Calculated properties

- Ba-In compound BaIn$_{2}$ in P4/nmm, -1.5% uniaxial strain along [110]: PBEsol strain energy 1.014 meV atom⁻¹
- ordered Hg$_{0.8}$Zn$_{0.2}$Se in R3m, +0.5% biaxial strain in the (0001) plane: BLYP strain energy 0.460 meV atom⁻¹, average in-plane normal stress (+ tensile, − compressive) 0.478 GPa
- spinel Lu$_{2}$MnS$_{4}$, +0.5% uniaxial strain along [110]: PET-OMat-S+D3(BJ) (machine-learned potential) strain energy 0.123 meV atom⁻¹, axial stress under uniaxial loading (tensile positive) 0.343 GPa
- Si3Ge5 in Pm, +2% biaxial strain in the (010) plane, other dimensions held: PBE strain energy 9.598 meV atom⁻¹, average in-plane normal stress (+ tensile, − compressive) 3.285 GPa
- ZrTaCu2 in P4mm, +3% biaxial strain in the (001) plane: EAM (force field) strain energy 9.682 meV atom⁻¹, average in-plane normal stress (+ tensile, − compressive) 3.638 GPa
- wurtzite AlN in P63mc, +3.6% biaxial strain in the (0001) plane: PBEsol strain energy 34.62 meV atom⁻¹, average in-plane normal stress (+ tensile, − compressive) 13.84 GPa
- manganese aluminum carbide (Mn$_{3}$AlC) in Pm$\bar{3}$m, -2.4% uniaxial strain along [110], other dimensions held: PBE (remark: doubtful) strain energy 8.227 meV atom⁻¹
- CuAlAsBr in I2$_{1}$2$_{1}$2$_{1}$, +1.6% biaxial strain in the (001) plane: PET-OMAD-S (machine-learned potential) strain energy 2.237 meV atom⁻¹, average in-plane normal stress (+ tensile, − compressive) 0.985 GPa